First-principles data

harmonic transition-state theory on optB88-vdW//rev-vdW-DF2 predicts that O2* → 2 O* on Ir(111) with 1.9 nm⁻² of preadsorbed hexafluoroacetylacetonate (1.61 nm² cell, hfac: hexafluoroacetylacetonate) (remark: the same calculation in rev-vdW-DF2 missed its lab check on clean surfaces' barriers) has a log10 k_fwd (s⁻¹) at 200 °C of 12.7, a log10 k_fwd (s⁻¹) at 300 °C of 12.8, a log10 k_fwd (s⁻¹) at 400 °C of 12.8 and a log10 of the backward rate constant in site⁻¹ s⁻¹ at 300 °C and unit coverages of -7.1.
LAK on r²SCAN+rVV10 geometries gives HfS2 (P-3m1) with P on 5.56% of the S sites (1.7×10²¹ cm⁻³) (bulk layered crystal, periodic array of neutral dopants, at the undoped r2SCAN+rVV10 lattice, no spin-orbit coupling) (remark: not checked against measurements) a total spin moment per impurity of 0.70 μ_B, a P local moment of 0.22 μ_B and a contribution of P's neighbours to the magnetic moment of 0.02 μ_B.
PBEsol predicts that a 3-atom Fe cluster on bare RuO2(110) (remark: the slab's magnetism may be an artefact; the same calculation in r2SCAN+rVV10 missed its lab check; reactions weren't searched for, so a lower one may exist) has a ΔE (surface-bond-breaking vs lowest-energy intact configuration) of -0.47 eV.
LAK with a full core hole on r²SCAN geometries gives an O atom (neighbours Ga at 1.80 Å (which has 4 O), Zn at 1.91 Å (4 O), Zn at 1.91 Å (4 O); 3.32 Å from the defect) at an O vacancy (charge +2; the missing O was bonded to 1 Ga and 2 Zn; nearest metals Zn at 2.5 Å, Zn at 2.5 Å, Ga at 2.8 Å, Ga at 3.1 Å and Ga at 3.4 Å) in amorphous Ga-Zn oxide (Ga:Zn = 1:1) (1 eV broadening, energy scale calibrated to ZnO's measured peak) (remark: not checked against measurements; a learned potential made the glass; includes a lasting rearrangement of the glass) a cross section at the 1st of 3 maxima in the O K-edge NEXAFS spectrum of 1.16 Mb, a X-ray absorption cross-section σ at the 2nd of 3 O K-edge peaks of 0.82 Mb and a maximum cross-section of the 3rd of 3 peaks in the O K-edge absorption spectrum of 0.37 Mb.
r²SCAN predicts that Be on Si's site at the Lomer edge dislocation in Si (Fd-3m) (Burgers vector 1/2⟨110⟩, line along ⟨110⟩, glide plane (001), core structure: 5/7 ring, one defect per 15.4 Å of line) (remark: the crystal between the cell's cores is strongly sheared) has a shortest interatomic distance from Be in the bulk crystal (charge state -2) of 2.21 Å and a q_Löwdin(Be), bulk, defect charge -2 of 1.36 e.
r²SCAN+rVV10 gives the reaction WF6 → WF5* + F* (dissociative adsorption) on bare Rh(111) surface (A = 0.99 nm² per surface cell) (remark: r2SCAN+rVV10's magnetism here may be an artefact; the saddle covers only part of the step; the saddle may be that of another motion) a net Bader charge of the reacting W atom at the saddle point of 2.79 e and a net Bader charge of the reacting F atom at the saddle point of -0.63 e.
r²SCAN predicts that a Ge vacancy near the interface of a pseudomorphic Ge layer grown on Si(001) (0.7 Å into the Ge from interface 1, at a site bonded to 2 Ge + 2 Si, Fermi level at the VBM of Ge, against Ge) (remark: one site in one model; not checked against measurements) has a formation energy of the defect with charge q = 0 of 2.54 eV, a formation energy of the defect with charge q = -1 of 2.35 eV and a formation energy of the defect with charge q = -2 of 2.37 eV.
LAK on r²SCAN geometries predicts that Sc-doped InGaZnO4 (R3m, 11.1% of Ga sites substituted, 1.4×10²¹ cm⁻³) (Ga and Zn on separate crystal planes, periodically arranged neutral dopants, cell fixed to the undoped r2SCAN one, spin-orbit interaction omitted) (remark: not checked against measurements) has a free carriers per dopant in the host bands of 0.00.
HSE06 ΔSCF on HSE06+D3(BJ) geometries predicts that a W atom (bonded to 5 S at 2.37 to 2.40 Å; 2.3 Å from the defect's centre; 3.0 Å into the monolayer WS2 from the other interface) at an S vacancy (charge 0; 1.5 Å into the monolayer WS2 from the interface) in a stack of amorphous HfO2 on monolayer WS2 (remark: atoms' shifts narrowly missed their lab check; one small model of the interface) has a W 4f BE shift with respect to the mean line of pristine 1L WS2 of -0.10 eV.
HSE06 gives an O vacancy near the SiO2/Si0.75Ge0.25(110) interface, Si0.75Ge0.25 coherently strained to Si (0.1 Å into the Si0.75Ge0.25 from interface 1, total charge 0, reaction: Si-Si + H2 → Si-H + H-Si) (remark: one path at one site in one model; not checked against measurements) an E_TS − E_IS of 2.23 eV, a back-reaction barrier, E_b,rev of 2.51 eV and a reaction energy, ΔE of -0.28 eV.
r²SCAN+rVV10 on r²SCAN geometries predicts that one impact of a neutral 25 eV Ar atom on hydroxylated m-HfO2(-111) (2.3 terminal + 2.3 bridging OH nm⁻²) after 4.6 nm⁻² OH → F exchanges (impinging normally, impact parameters 1.81 Å (O, 0.2 Å below the top) and 0.91 Å (O, 1.0 Å below the top), slab 0 K, at the peak-force instant for the projectile) (remark: not checked against measurements; one trajectory, not a mean) has a relative potential energy (reference: substrate at rest, projectile far from the surface) of 14.40 eV.
r²SCAN+rVV10 gives the reaction H(g) + SiH3* → SiH2* + H2(g) (abstraction by a radical) at a surface Si atom on 3C-SiC(001)-2×1, otherwise covered with H (H* on an Si next to the site, 1.52 nm² cell) (remark: this method missed its lab check on barriers; no saddle was found) an E_a from the start of the path of 0.00 eV.
r²SCAN on HSE06 geometries gives the Rh_{Ti} defect in tetragonal TiSrO3 (I4/mcm) (charge +1, spin 1, about C1 symmetry, nucleus: O with 1 Ti at 1.92 Å, 1 Rh at 1.99 Å and 2 Sr at 2.71 Å, 1.99 Å from the atom with the most spin) (remark: some of the distortion may be the host's own; in a test radical the isotropic part was over 25% off the all-electron value) an isotropic ¹⁷O hyperfine constant A_iso of -1.11 MHz and a ¹⁷O dipolar hyperfine coupling T (A∥ = a_iso + 2T) of -2.53 MHz.
r²SCAN predicts that the Li_{Ga}–Sn_{Ga} complex in GaN (charge -1, Cs symmetry, local vibrational mode: the 7th highest of 9, in a phonon gap) (remark: its lab check passed, but had no case like this) has a harmonic frequency of 429 1/cm and an ω_harm (⁶Li substituted for ⁷Li at the defect Li) of 437 1/cm.
r²SCAN gives an O atom (bonded to 1 In, 1 Ga and 2 Zn; 2.86 Å from the defect) at interstitial H (charge -1; as H on metal; nearest metals In at 1.8 Å, Ga at 1.9 Å, Zn at 2.5 Å, Zn at 3.2 Å and In at 3.3 Å) in amorphous indium gallium zinc oxide with an atomic ratio of In:Ga:Zn = 2:1:3 (remark: not checked against measurements; a learned potential made the glass; usually not the lowest form at this charge; includes a lasting rearrangement of the glass; without the cell's charged background, about 0.2 eV higher per unit of positive charge; with the core hole its sign may differ) an initial-state contribution to the O 1s binding energy shift from the average over O atoms in the defect-free film of 0.24 eV and an O 1s BE shift (initial state only, same atom, defective minus pristine) of 0.00 eV.
ωB97M-V//r²SCAN+rVV10 predicts that the reaction AlCl3(NMe3)2* + 3 H* (on O) → Al vacancy holding 3 H + AlCl3(NMe3)2(g) at a top Al atom (originally bonded to 3 O) on α-Al2O3 (0001), clean surface (surface area of 1.37 nm² per cell) (remark: not checked against measurements; a state may be metastable) has a desorption energy of the volatile etch product of 1.93 eV.
ωB97M-V//ωB97X-D3(BJ) gives gaseous Si(OMe)2(dmp) (name: (3-dimethylaminopropyl)dimethoxosilicon) (remark: not checked against measurements) an adiabatic electron affinity EA_ad (anion undergoes rearrangement) of 1.17 eV.
r²SCAN ΔSCF on HSE06 geometries predicts that an N atom (bonded to 1 Ge at 1.89 Å and 3 Ga at 1.91 to 1.98 Å; bonded to the added Ge; 1.6 Å into the GaN from the interface at the Ga face (0001) of GaN) at a Ga dangling bond (backed by three N) with Ge in place of the Ga (charge +1; spin moment 1 μB; 0.7 Å into the GaN from the interface at the Ga face (0001) of GaN) in a stack of SiO2/GaN (polar faces) (remark: atoms' shifts narrowly missed their lab check; one small model of the interface; the mean of any spin-split line) has a N 1s core-level shift relative to the mean binding energy inside defect-free GaN of 0.50 eV.
rev-vdW-DF2 gives C2H5 on Mo(110) with 2.9 preadsorbed (CH3)3CN per nm² (in-plane cell area 1.75 nm²) (remark: this method missed its lab check on clean surfaces; the clean surface's cell may differ in width) a coverage-induced change in adsorption energy from the clean surface (positive if weaker) of 0.31 eV.
rev-vdW-DF2 predicts that two MoSSe layers sliding from AbA BcB to AbA CaC stacking, the top one Se-Mo-S and the bottom one S-Mo-Se from below (at 8 GPa vertical pressure, sites listed from the bottom up, capitals for anions) (remark: not checked against measurements; sensitive to the choice of valence shells) has a sliding barrier ΔE of 62.67 meV per unit cell, a sliding energy barrier per unit area of 6.946 meV Å⁻² and a critical shear stress for interlayer sliding of 1865 MPa.
RPBE ΔSCF on r²SCAN+rVV10 geometries predicts that a surface Pt atom (bonded to 9 Pt, and to Xe of the adsorbate; level with the adsorbate-free surface's top heavy atom) beside reacted XeF2 (split into Xe (on Pt) and 2 × F (on Pt)) on bare Pt(111) (coverage 0.94 per nm²) (remark: its lab check passed, but had no case like this; other products may be lower) has a Pt 4f7/2 core-level binding energy (CLBE, Fermi-level reference, aligned to one measured peak) of 70.72 eV and an E_B(Pt 4f7/2) − E_B(substrate Pt 4f7/2) of -0.34 eV.
optB88-vdW//rev-vdW-DF2 gives the overall reaction W(CH3)6(g) + 3 CH3OH(g) → W(s) + 3 HCHO(g) + 6 CH4(g) (remark: this method missed its lab check, putting depositions too far uphill) a ΔE_rxn (electronic) of -3.66 eV, a Gibbs free energy of reaction at 200 °C and 1 bar partial pressure of each gas of -7.08 eV, a Gibbs free energy of reaction at 300 °C and 1 bar partial pressure of each gas of -7.70 eV and a Gibbs free energy of reaction at 400 °C and 1 bar partial pressure of each gas of -8.32 eV.
r²SCAN gives Pd on Ga's site in CuAu-I ordered InGaAs2 (P-4m2) (net spin 1 μB at charge 0 and 0 μB at charge -1) (remark: one charge would lose its carrier to a band; from an extrapolated curve; such values missed their lab check) an energy released on relaxing charge state 0 from the equilibrium geometry of charge state -1 to its own of 0.11 eV and a Huang–Rhys factor S for relaxation in charge state 0 from the geometry of charge state -1 of 12.
r²SCAN with HSE06 band edges predicts that the Rh_{Te} defect in α-TeO2 (P4_12_12) (remark: less sure for a partly filled d or f shell; the carriers may be the host's own; a charge may not be stable; the host's gap may be too narrow) has a transition level (+4/+3) above E_v of 0.46 eV and a transition level (+4/+3) below E_c of 3.71 eV.
rev-vdW-DF2 gives Ru(tmm)(CO)3 adsorbed on Ru(10-15) precovered with 2.4 tmm per nm² (1.69 nm² cell, tmm: trimethylenemethane) (remark: a ligand is bound by another atom than usual) a Ru–O bond distance in the adsorbate of 2.33 Å.
r²SCAN+rVV10 gives the band of the antisymmetric Si-N stretch of NH bonded to two Si (one mode per cell) at the reacting site after the step Mo(CO)6 → Mo(CO)5* + CO on NH2/NH-terminated β-Si3N4(0001) (6.0 NH2 nm⁻², 6.0 NH nm⁻²) (in-plane cell area of 1.5 nm²) (remark: not checked against measurements; the product may have lower forms; less sure, as it couples to atoms that were held) an IR intensity per cell with the field normal to the surface of 1.4 km/mol.
LC-ωPBE-D3(BJ)/SMD//B3LYP-D4 predicts that the aqueous cleavage of the In-As bond of In(OH)2(H2O)-AsH2 (a cluster model of InAs) by HF (1 further explicit water, etchant at 1 mol/L, a path on which the metal first binds the new group) (remark: this method missed its lab check; the metal has fewer neighbors than in many solids, so may react far more easily than its film; the metal may hold too few waters; ωB97M-V's barriers on metals are below measured ones) has a largest free energy barrier at 25 °C measured from the reactants or any preceding minimum of 81.8 kJ/mol and a base-10 logarithm of the per-bond Eyring rate in s⁻¹ at 25 °C and an etchant concentration of 1 mol L⁻¹ of -1.5.
HSE06 on r²SCAN geometries predicts that a Zn atom (bonded to 4 O; 3.71 Å from the defect) at an O vacancy holding one H (charge +1; as H on metal; the missing O was bonded to 4 Zn; nearest metals Zn at 1.9 Å, Zn at 1.9 Å, Zn at 2.0 Å, Zn at 2.5 Å and Zn at 3.5 Å) in amorphous oxide of In and Zn in the atomic ratio 1:2 (remark: such values missed their lab check; a learned potential made the glass) has a ⁶⁷Zn quadrupole coupling C_Q (eQV_zz/h) of 17.6 MHz.
r²SCAN gives an O atom (bonded to 1 In and 2 Ga; 3.22 Å from the defect) at an O vacancy with one H 2.1 Å away (charge -1; as H on metal; the missing O was bonded to 3 Ga; the metals nearest to the vacant site are Ga at 1.7 Å, In at 1.7 Å, Ga at 2.7 Å, Ga at 3.3 Å and Ga at 3.4 Å) in amorphous In-Ga oxide (In:Ga = 1:1) (remark: such values missed their lab check; a learned potential made the glass; metals trap two of the electrons, and in HSE06 such forms are almost never as stable as charge +1; includes a lasting rearrangement of the glass) a NQCC C_Q for ¹⁷O of 5.70 MHz and an asymmetry parameter of the nuclear quadrupole interaction of 0.04.
LAK on r²SCAN geometries gives an O atom (bonded to 3 Ga; 2.98 Å from the defect) at an O vacancy (charge 0; the missing O was bonded to 3 Ga; nearest metals Ga at 1.5 Å, Ga at 1.7 Å, Ga at 2.5 Å, Ga at 3.3 Å and Ga at 3.5 Å) in amorphous indium gallium zinc oxide with an atomic ratio of In:Ga:Zn = 1:4:1 (remark: such values missed their lab check; a learned potential made the glass) a NQCC C_Q for ¹⁷O of 4.47 MHz.
HSE06 on r²SCAN geometries predicts that an In atom (bonded to 5 O at 2.09 to 2.28 Å) in amorphous In-Zn oxide (In:Zn = 5:1) (defect-free, quenched sample 3) (remark: such values missed their lab check, which had only other elements; a learned potential made the glass) has a ¹¹⁵In NQCC (C_Q) of 342 MHz.
harmonic transition-state theory on RPBE//rev-vdW-DF2 predicts that the surface reaction CH3N(C)CH2CNCH_ads → CH3N(C)CH2CNC_ads + H_ads on single-crystal Co(0001) has a log10 k_fwd (s⁻¹) at 200 °C of 11.2, a log10 k_fwd (s⁻¹) at 300 °C of 11.6, a log10 k_fwd (s⁻¹) at 400 °C of 11.9 and a log10 of the backward rate constant in site⁻¹ s⁻¹ at 300 °C and unit coverages of 8.7.